DFT results

crystal & theory & remark & log10 of the rate constant in cm³ molecule⁻¹ s⁻¹ (100 °C, high-pressure limit) & log10 of the rate constant in cm³ molecule⁻¹ s⁻¹ (200 °C, high-pressure limit) & log10 of the rate constant in cm³ molecule⁻¹ s⁻¹ (300 °C, high-pressure limit) & log10 of the rate constant in cm³ molecule⁻¹ s⁻¹ (400 °C, high-pressure limit) \\
\hline
gas-phase ligand exchange WH2Cp2 + SiH3N(CH3)2 → WH(N(CH3)2)Cp2 + SiH4 & transition-state theory with Eckart tunneling on PW6B95-D3(BJ)//ωB97X-D3(BJ) & not checked against measurements; part of the path wasn't followed, so the barrier may be higher & -47.7 & -41.1 & -36.7 & -33.6 \\
gas-phase ligand exchange between SiHCl2CH3 and Al(CH3)3 to form SiCl2(CH3)2 and AlH(CH3)2 & transition-state theory with Eckart tunneling on PBE0-D3(BJ)//ωB97X-D3(BJ) & not checked against measurements & -26.0 & -23.8 & -22.4 & -21.4 \\